Simulation summary

crystal & space group & system & method & result \\
\hline
Cd2 S4 Se1 Zn3 (112̄0) surface & R3m, No. 160 & d_slab = 7.9 Å & HSE06 & theoretical bandgap energy 3.00 eV \\
Re1 S4 W1 & Pm, No. 6 & atomically thin sheet, 1 ML & PBE+D3(BJ) & DOS within ~0.2 eV of EF 0.494 states/eV per atom \\